formula; system; functional; remark; oxygen K-edge photoabsorption onset (defined by σ reaching 0.25 Mb) [eV]; O K-edge XAS intensity-weighted average energy (IWAE, 528–548 eV) [eV]; energy of the 1st of 2 peaks in the oxygen K-edge X-ray absorption spectrum [eV]; position of the 2nd of 2 oxygen K-edge absorption peaks [eV]
a-Ga2O3; O atom (neighbours Ga at 1.84 Å (which has 4 O), Ga at 1.95 Å (5 O), Ga at 1.99 Å (6 O)), quenched structure 1, no defects, broadening of 1 eV, energy axis shifted so the ZnO peak matches experiment; LAK with a full core hole on r2SCAN geometries; "such values missed their lab check; a learned potential made the glass"; 532.83; 538.89; 534.3; 539.4
amorphous InGaZnO4 (cooled at 3 K/ps); O atom (neighbours Ga at 1.85 Å (which has 4 O), Zn at 2.03 Å (4 O), Zn at 2.07 Å (4 O), Zn at 2.09 Å (4 O)), defect-free, quenched sample 4, 1 eV broadening, energy scale calibrated to ZnO's measured peak; r2SCAN with half a core hole; "such values missed their lab check; a learned potential made the glass"; 532.59; 538.78; 536.1; 538.4